gas-phase dissociative ionization e⁻ + BH3(PMe3) → BH2(PMe3)⁺ + H + 2 e⁻
functional: r2SCAN-D4//ωB97X-D3(BJ)
remark: not checked against measurements
0 K thermochemical threshold energy: 9.77 eV

a-InGaZnO<sub>4</sub> at a low density of 5.53 g/cm³, O atom (of a hydroxyl; neighbours Ga at 1.91 Å (which has 4 O), Zn at 2.01 Å (4 O), In at 2.41 Å (6 O); H at 0.996 Å; 1.0 Å from the defect) at interstitial H (charge +1; as a hydroxyl; nearest metals Zn at 2.4 Å, Ga at 2.5 Å, Ga at 2.5 Å, In at 2.6 Å and In at 3.0 Å), broadening of 1 eV, energy axis shifted so the ZnO peak matches experiment
functional: r2SCAN with a full core hole
remark: not checked against measurements; a learned potential made the glass
σ<sub>peak</sub> (O K-edge absorption, 1st of 3 peaks): 0.82 Mb
peak absorption cross section at the oxygen K edge (2nd peak out of 3): 1.61 Mb
O K-edge absorption cross section at the 3rd of 3 peaks: 0.96 Mb

amorphous In-Zn oxide (In:Zn = 1:5), Zn atom (bonded to 4 O; 3.19 Å from the defect) at interstitial H (charge -1; as H on metal; nearest metals Zn at 1.6 Å, Zn at 1.7 Å, Zn at 2.7 Å, Zn at 2.7 Å and Zn at 2.8 Å)
functional: HSE06 on r2SCAN geometries
remark: such values missed their lab check; a learned potential made the glass; usually not the lowest form at this charge
C_Q (e²qQ/h) of ⁶⁷Zn: 18.5 MHz

clean (110) surface of molybdenum, N atom (bonded to 2 C and Si, and to Mo of the surface; one of 2 alike) of intact adsorbed SiMe2(NMe2)2, at a coverage of 0.89/nm²
functional: RPBE ΔSCF on r2SCAN+rVV10 geometries
remark: its lab check passed, but had no case like this; at best metastable, as a reacted form is lower
BE(N 1s) relative to the Fermi edge with single-line experimental calibration: 399.87 eV

NH-covered Ni-terminated δ-Ni<sub>2</sub>Si(100), indexed with b < a < c, periodic surface cell of 1.05 square nanometres
functional: RPBE//rev-vdW-DF2
remark: not checked against measurements; the surface itself rearranges; lies above a mixture of thinner and denser layers in rev-vdW-DF2
E<sub>f</sub> per adsorbate at 9.6 nm⁻² (average, referenced to NH<sub>3</sub>(g) and H<sub>2</sub>(g)): 0.88 eV

bare tungsten(110), reaction Mo(NtBu)2(NMe2)2 → Mo(NtBu)2(NMe2)* + NMe2* (Mo(NtBu)2(NMe2)2 = bis(tert-butylimido)bis(dimethylamido)molybdenum) at a full inhibitor layer of butanethiol (bound by BuSH → C4H9* + S* + ½ H2; 2.7 per nm²), 1.48 nm² supercell, gas pressure 10 Pa
functional: transition-state theory on rev-vdW-DF2//r2SCAN+rVV10
remark: not checked against measurements; an unconfirmed saddle; the inhibitors move aside, over an unknown barrier; the product can fall back, so it assumes a further step that takes 1 s; with estimated vibrations
log10 of the net turnover frequency in s⁻¹ at 150 °C, neglecting competing reactions: -21.7
log10 of the net turnover frequency in s⁻¹ at 250 °C, neglecting competing reactions: -21.3
log10 of the net turnover frequency in s⁻¹ at 350 °C, neglecting competing reactions: -21.0

clean Si(100)-p(2×2) surface with asymmetric dimers, O atom (bonded to N, and to Si of the surface) of intact adsorbed Co(CO)3(NO), at a coverage of 0.85/nm²
functional: PBEsol ΔSCF on r2SCAN+rVV10 geometries
remark: its lab check passed, but had no case like this; less sure, as electrons probably drifted into a level that the hole pulls down
O 1s core-electron binding energy (CEBE) from the adsorbate-free substrate's vacuum level on a scale anchored to one measured line: 536.44 eV

the gas-phase dissociative ionization e⁻ + GeH2(CO) → GeH2⁺ (as loosely held pieces) + CO + 2 e⁻
functional: B2GP-PLYP-D3(BJ)//ωB97X-D3(BJ)
remark: not checked against measurements
0 K thermochemical threshold energy: 9.47 eV

Si3≡Si• dangling bond near the HfO<sub>2</sub>/Si(001) interface, 0.7 Å into the Si from interface 2, the lower (001) face of Si against HfO2, total charge 0, reaction: Si-H → bare Si + H in a nearby bond
functional: HISS + transition-state theory with a kT/h prefactor
remark: one path at one site in one model; the atom ends bonded to another, not bare; the products have a lower arrangement; the same calculation in HSE06 missed its lab check
log10 of the ZPE-corrected reverse rate constant in s⁻¹ at 125 °C: 5.5
log10 of the ZPE-corrected reverse rate constant in s⁻¹ at 400 °C: 8.8

SiH<sub>2</sub>/NiSi(010) adsorption system, bare substrate, Pnma axes with b < a and b < c, coverage 0.89 per nm², reacted: split into SiH (on Ni and Si) and H (on Ni), 1 Si-H bond opened
functional: r2SCAN+rVV10
remark: not checked against measurements; the thin slab distorts; the surface is metastable, as it has a lower form; other products may be lower
ΔE<sub>ads</sub>, reactive, from the gas phase (exothermic < 0): -4.55 eV

Al-substituted polar orthorhombic HfO<sub>2</sub> with Al on 6.25% of cation sites and 1.56% of the O sites vacant to compensate it, biaxially strained (-3%) (001) film, one Hf<sub>30</sub>Al<sub>2</sub>O<sub>63</sub> special quasi-random supercell, monodomain state, direction 1 the long axis and direction 3 the polar axis, with P measured from fluorite
functional: DFT (LDA)
remark: not checked against measurements
stress-form piezoelectric constant (e33): -0.10 C m⁻²
stress-form piezoelectric constant (e31): 0.34 C m⁻²
stress-form piezoelectric constant (e32): -1.42 C m⁻²
stress-form piezoelectric constant (e15): 0.26 C m⁻²
stress-form piezoelectric constant (e24): 1.16 C m⁻²

C49 HfSi<sub>2</sub> [Cmcm], monocrystalline with (001) top facet, current flow along [100], zero surface specularity
functional: r2SCAN + a Boltzmann size-effect model
remark: not checked against measurements; its bulk resistivity comes from a calculation that missed its lab check
295 K resistivity of a 5 nm-thick film: 40.1 μΩ cm
295 K resistivity of a 10 nm-thick film: 27.9 μΩ cm
295 K resistivity of a 20 nm-thick film: 21.0 μΩ cm

gaseous pentacarbonyliron (Fe(CO)5), O atom (bonded to C; the lower in binding energy of 2 such; one of 3 alike), molecule in vacuo
functional: r2SCAN+rVV10
d_O-C: 1.14 angstrom

reaction Al(dmap)I2* → AlI2* + dmap* on Al/Ni-terminated NiAl(110), dmap: 1-dimethylamino-2-propoxide
functional: optB88-vdW//rev-vdW-DF2
remark: the same calculation in rev-vdW-DF2 missed its lab check; the barrier may be far too high, as the path may not begin at the reactant's lowest pose; DFT didn't follow the whole path
transition-state energy relative to the gas-phase reactant: -0.81 eV

gas-phase reaction CI2 → CI + I
functional: CCSD(T)//PBE0-D3(BJ)
bond-breaking enthalpy at 298 K: 195.5 kJ mol⁻¹

CCH<sub>2</sub>CH<sub>2</sub>CHCCH<sub>2</sub>CHC(a) → CCH<sub>2</sub>CH<sub>2</sub>CCCH<sub>2</sub>CHC(a) + H(a) on the Ir(211) facet
functional: r2SCAN+rVV10//rev-vdW-DF2
remark: the same calculation in rev-vdW-DF2 missed its lab check
energy barrier for the surface reaction from the adsorbed initial state: 0.95 eV

indium zinc oxide (amorphous, 1 In per 3 Zn), O atom (bonded to 1 In and 3 Zn; 2.93 Å from the defect) at an O vacancy holding one H (charge -1; as H on metal; the missing O was bonded to 1 In and 3 Zn; nearest metals Zn at 1.5 Å, Zn at 1.8 Å, In at 2.0 Å, Zn at 2.5 Å and Zn at 3.1 Å)
functional: DFT-r2SCAN
remark: such values missed their lab check; a learned potential made the glass; it may ionize in a larger cell; metals trap two of the electrons, and in HSE06 such forms are almost never as stable as charge +1
¹⁷O quadrupolar coupling constant C_Q: -1.24 MHz
EFG asymmetry parameter η: 0.79

magnesium-doped tetragonal HfO<sub>2</sub> (space group P42/nmc) with Mg on 3.12% of its cation sites and compensating vacancies on 1.56% of its O sites, epitaxially strained to the (111) plane of the polar phase at +2% biaxial strain, in its own lowest-energy orientation, single Hf<sub>31</sub>MgO<sub>63</sub> SQS
functional: DFT (LDA)
remark: the same calculation in r2SCAN+rVV10 missed its lab check; the tetragonal cell is distorted, and is tetragonal only on average
energy relative to the polar orthorhombic Pca2_1 film: 24.0 meV per formula unit

α-cristobalite SiO<sub>2</sub>(101) surface with 4.9 single silanol groups per nm², O atom (in C6H19AlHfN3O2; bonded to H and Al; accepting an H bond from O) of the adsorbed product of the step Al-O-H* + Hf(NMe2)4 → Al-O-Hf(NMe2)3* + HNMe2 (earlier: AlMe3 monomer binds at O-H and loses Me as CH4, then H2O replaces the grafted group's Me with OH, releasing CH4 (twice)), at a coverage of 0.61/nm²
functional: PBEsol ΔSCF on r2SCAN+rVV10 geometries
remark: not checked against measurements; the product may have lower forms
shift in O 1s core ionisation energy relative to oxygen attached to 2 H in H<sub>2</sub>O gas: -1.95 eV

the gas-phase dissociative ionization e⁻ + SbOF3 → SbF3⁺ + O + 2 e⁻
functional: CCSD(T)//ωB97X-D3(BJ)
remark: not checked against measurements
0 K thermochemical threshold energy: 14.06 eV

the sublimation Ga2(C8H15N2)2(Me)4(s) → Ga2(C8H15N2)2(Me)4(g) (C8H15N2 has SMILES CC(C)(C)N=C1CCC[N-]1), molecular crystal, space group P21/c, 4 formula units per primitive cell, hypothetical packing copied from the Al analogue
functional: r2SCAN+rVV10//rev-vdW-DF2
remark: the same calculation in rev-vdW-DF2 missed its lab check on differences between like compounds
magnitude of the static lattice energy (vibrations neglected): 148.3 kJ mol⁻¹
enthalpy of sublimation at 298 K, estimated as the static sublimation energy minus 2RT: 143.4 kJ mol⁻¹

AlCl2I/Al3Ti(110) (Al-terminated)
functional: optB88-vdW//rev-vdW-DF2
remark: the same calculation in rev-vdW-DF2 missed its lab check
adsorption energy ΔE<sub>ads</sub> (exothermic negative): -2.18 eV
E<sub>form</sub> using solid Al and HCl, HI and H<sub>2</sub> gases as references: -5.34 eV

dissociation of adsorbed CO<sub>2</sub> into CO* and O* on Al-terminated Al<sub>3</sub>Ta(110)
functional: r2SCAN+rVV10//rev-vdW-DF2
remark: the same calculation in rev-vdW-DF2 missed its lab check; the saddle has no imaginary mode on a rigid slab
energy barrier for the surface reaction from the adsorbed initial state: 0.20 eV
transition-state energy relative to the gas-phase reactant: -0.83 eV

bare Ta(110), ordered monolayer of the carboxylic acid C13H26O2 (R-COOH → RCOO* + ½ H2, R = dodecyl), 4.35 molecules per nm², 1 per cell
functional: rev-vdW-DF2
remark: not checked against measurements
work function Φ of the uncoated substrate: 4.98 eV